Simulation summary

We ran HSE06 on tetragonal CaGeO6SrTi [I-4, No. 82] and found that its formation energy is -2.79 eV atom⁻¹.

When hexagonal N5Sc3Zn3 [P63/mmc, No. 194] is calculated with r²SCAN, the formation energy is -1.20 eV atom⁻¹.

When trigonal CdF6Mg2 [P-31m, No. 162] is calculated with PBEsol, the formation energy is -3.06 eV atom⁻¹.

When tetragonal Be5Cu4Li6S20SiSn4 [I-4, No. 82] is calculated with r2SCANh, the formation energy is -0.95 eV atom⁻¹.

We ran r²SCAN on tetragonal AgBiGa4Ni3Rh2 [P4/nmm, No. 129] and found that its formation energy is -0.37 eV atom⁻¹.

We ran r²SCAN on tetragonal Ag11In4Sm5 [I4/m, No. 87] and found that its formation energy is -0.38 eV atom⁻¹.

We ran vdW-DF3-opt2 on rhombohedral AlGeTe [R-3m, No. 166] and found that its formation energy is -0.28 eV atom⁻¹.

We ran r2SCAN+rVV10 on Sr2BiGaS5 [Pnma] and found that its formation energy is -1.48 eV atom⁻¹.

We ran r2SCAN+rVV10 on orthorhombic BiF3In2O3 [Pbcm, No. 57] and found that its formation energy is -2.22 eV atom⁻¹.

When NaLu2CuSe4 [P2/m] is calculated with r2SCAN+rVV10, the formation energy is -1.65 eV atom⁻¹.

We ran r2SCAN+U on AgCo7Au8O16 [P-3m1] and found that its formation energy is -0.74 eV atom⁻¹.

We ran r²SCAN on tetragonal Ba3CaH2S3 [P4/mmm, No. 123] and found that its formation energy is -1.81 eV atom⁻¹.

We ran r²SCAN on LiV26N27 [P-6m2] and found that its formation energy is -1.31 eV atom⁻¹.

We ran r2SCAN+rVV10 on Ba4AgGa5Se12 [P-4] and found that its formation energy is -1.35 eV atom⁻¹.

We ran r2SCAN+U on cubic Ba2MgMoO6 [Fm-3m, No. 225] and found that its formation energy is -2.87 eV atom⁻¹.

When Mg12Zn7Al2 [P3] is calculated with r²SCAN, the formation energy is -0.06 eV atom⁻¹.

We ran r²SCAN on trigonal B8Rh [P-3m1, No. 164] and found that its formation energy is 0.13 eV atom⁻¹.

When orthorhombic GaMg4NbRh4 [Cmmm, No. 65] is calculated with r²SCAN, the formation energy is -0.56 eV atom⁻¹.

When ReSi3P3 [R3m] is calculated with r²SCAN, the formation energy is -0.16 eV atom⁻¹.

We ran r2SCAN+rVV10 on rhombohedral In2Se2Te [R-3m, No. 166] and found that its formation energy is -0.54 eV atom⁻¹.

When ZrGaAlGe [I-4m2] is calculated with r²SCAN, the formation energy is -0.40 eV atom⁻¹.

We ran r²SCAN on hexagonal As2CaIn2 [P63/mmc, No. 194] and found that its formation energy is -0.78 eV atom⁻¹.

We ran r2SCAN+rVV10 on cubic K3S4SnTl [P-43n, No. 218] and found that its formation energy is -1.04 eV atom⁻¹.

We ran r²SCAN on monoclinic S7V8 [Pm, No. 6] and found that its formation energy is -1.12 eV atom⁻¹.